Computed values

With PBE, we obtain for Fe₂Ni₃ (Immm, #71) an average volume per atom of 11 A^3/atom. Calculations on rock-salt CaTe (Fm-3m) with PBEsol yield a polycrystalline shear modulus in the Voigt-Reuss-Hill approximation of 25.37 GPa, a Hill-averaged Young's modulus of 62.99 GPa, a C11 of 94.09 GPa, a C12 of 13.86 GPa, a C44 of 18.51 GPa and a Poisson's ratio (Voigt–Reuss–Hill average) of 0.241. With PET-OMAD-S+D3(BJ) (machine-learned potential), we obtain for the (110) surface of CaBrCl (P2/m) (10.6 Å film) a specific surface energy of 0.4 J m-2. With SCAN, we obtain for Ag₂Cu₂ZnCd (Imm2, #44) (remark: doubtful: it includes the strain energy of another functional's geometry) an energy relative to the composition-weighted average of AgCuCd and AgCuZn in their Imma forms of 0.635 meV atom⁻¹. Calculations on Se substituting for N (site 2 of 6) in ScAlN₂ (P3m1, #156) (1 in 18) with MACE-MPA-0 (machine-learned potential) yield a substitutional energy of 2.1 eV. When WO2 (P21/c) is measured, the work function is 4.95 eV. Calculations on a (001)-oriented rutile-type tungsten dioxide surface (5.3 Å film) with PBEsol yield a work function Φ of 3.9 eV. With PBEsol, we obtain for a neutral Si vacancy (site 3 of 3) in Si6C5Ge (P31m) (36-atom cell, from the pure elements) (remark: doubtful: it includes the strain energy of another functional's geometry) a ΔE_f of 2.7 eV. With PBEsol, we obtain for a neutral missing Cs atom in monoclinic cesium dihydrogen phosphate (P2₁/m, #11) (32-atom cell) a total spin magnetic moment of the cell of 1 μ_B. With PBE, we obtain for a (100)-oriented PtPdGeSi surface (Pmn2₁, #31) (5.3 Å film) a work function Φ of 4.5 eV. Calculations on the (11-20) surface of MgHg4S5 (R3m) (8.4 Å film) with PBE yield a mean nearest-neighbour distance of 2.483 Å, a film thickness measured between the outermost atomic centers of 6.822 Å and a shortest interatomic distance of 2.407 Å. Calculations on TiVSi₄ (Amm2, #38) with PET-OMat-S (machine-learned potential) (remark: without LO-TO splitting) yield a top zone-centre optical mode of 454 cm-1. With PBE, we obtain for the (110) surface of NbAs (niobium arsenide) (I4₁md, #109) (6.1 Å film) (remark: doubtful: it includes the strain energy of another functional's geometry) a specific surface energy of 1.8 J m-2. Calculations on H-phase Ti₂AlN with MS2 yield a mean density of states in a window of roughly ±0.4 eV centred on E_F of 0.411 states/eV per atom. Calculations on a (112̄0)-oriented RuCuAl₄ surface (R3̄m, #166) (6.1 Å film) with PBE (remark: doubtful: it includes the strain energy of another functional's geometry) yield a specific surface energy of 1.5 J m-2. Calculations on a sheet of SnGeS4 with PBE+D3(BJ) yield an electron effective mass of 0.40 m_e. With LDA, we obtain for a film, in (112̄0) orientation, of Na₂HCl (about 7 Å thick ({110} on the underlying cubic axes)) a calculated energy gap of 3.2 eV. Calculations on a film, in (001) orientation, of Mg₂Zn (about 10 Å thick ({0001} on the underlying hexagonal axes), with Ag for the outermost Mg) with LDA (remark: doubtful) yield a mean density of states in a window of roughly ±0.2 eV centred on E_F of 0.377 states/eV per atom. With WC, we obtain for a (112̄0)-oriented Cs₂TiPCl surface (P6̄m2, #187) (8.5 Å film) a mean density of states in a window of roughly ±0.2 eV centred on E_F of 0.493 states/eV per atom, an electron spin polarization in an energy window around E_F of 1.83 % and a largest local spin magnetic moment μ_spin of 0.533 μ_B. Calculations on GaBAsSb (R3m, #160) with PET-MAD-S 1.6 (machine-learned potential) yield a C44 of 50.27 GPa, a Poisson's ratio (Voigt–Reuss–Hill average) of 0.210, an empirical Vickers hardness estimate of 8.796 GPa, a longitudinal sound speed in the polycrystalline material of 5.295 km s⁻¹, a polycrystalline transverse sound velocity of 3.209 km s⁻¹ and a Debye temperature from elastic wave velocities of 386.8 K. Calculations on a (010)-oriented GaAlSb₂ surface (Cm, #8) (6.6 Å film) with LDA yield an electron affinity of 4.7 eV. Calculations on a neutral missing Ga atom in zinc-blende gallium phosphide (F4̄3m, #216) (32-atom cell) with TASK (remark: doubtful: the moment doesn't fit the electron count, so bands are partly filled on this k-mesh) yield a total spin magnetic moment of the cell of 1.889 μ_B and a largest local spin magnetic moment μ_spin of 0.171 μ_B. Calculations on a (110)-oriented zinc-blende mercury selenide surface (17.4 Å film) with LDA yield an electron affinity of 5.4 eV. With MACE-MPA-0 (machine-learned potential), we obtain for the (11-20) surface of CuPt-ordered InGaP2 (R3m) (6.1 Å film) a specific surface energy of 0.6 J m-2. With PBEsol, we obtain for Cr substituting for Fe (next to 6 Fe and 2 Mn) in MnFe₅ (P3̄m1, #164) (20% Cr) (remark: doubtful) a lattice constant a of 3.979 Å, a unit-cell parameter c of 4.810 Å, a mean distance between the dopant and its 8 nearest neighbours of 2.432 Å and a lattice volume change on a per-atom basis of 0.756 %. With PBEsol, we obtain for Mo₄S₇Se (P3m1, #156) (remark: doubtful: it includes the strain energy of another functional's geometry) a ΔH_f of -0.9 eV/atom. Calculations on Au substituting for Co in cobalt aluminate spinel (1 in 4) with PBEsol yield a substitutional energy of 3.2 eV. In experiments on ZrO2 (phase not stated), the electron affinity is 2.4 eV. Calculations on a (110)-oriented anatase-type zirconia surface (7.1 Å film) with PBEsol yield an electron affinity of 2.6 eV. Experiment gives the (111) surface of Ni (Fm-3m) a work function of 5.3 eV ((111) face). With PBE, we obtain for a (111)-oriented fcc nickel surface (8.1 Å film) a work function Φ of 5.1 eV. With PBE, we obtain for the (11-20) surface of GaAlN2 (P3m1) (7.9 Å film) an IP of 5.7 eV. With PBEsol, we obtain for the (010) surface of Mg2SnO4 (Pbam) (9.8 Å film) a specific surface energy of 1.1 J m-2. With r2SCAN, we obtain for a (110)-oriented AgPb surface (Pm3̄m, #221) (10.4 Å film) a mean density of states in a window of roughly ±0.2 eV centred on E_F of 0.512 states/eV per atom. With WC, we obtain for a (100)-oriented gamma-TiCu surface (7.7 Å film) a density of states at the Fermi level of 0.970 states/eV per atom.